We ran r2SCAN+rVV10//rev-vdW-DF2 on Ru(CO)4 adsorbed on CO-precovered Ru(0001) with 3.9 CO per nm² (in-plane cell area 1.02 nm²) (remark: the same calculation in rev-vdW-DF2 missed its lab check on clean surfaces; a ligand is bound by another atom than usual; an adsorbed state may be short-lived; it may split as it lands) and found that its change in adsorption energy relative to the clean surface (positive = weaker binding) is 0.12 eV. When N2H4 adsorbed on Ir(111) precovered with 2.5 Me-amd per nm² (1.61 nm² cell, Me-amd: N,N'-dimethylacetamidinate) is calculated with RPBE//rev-vdW-DF2 (remark: the same calculation in rev-vdW-DF2 missed its lab check on clean surfaces; the clean surface's cell may differ in width), the change in adsorption energy relative to the clean surface (positive = weaker binding) is 0.39 eV.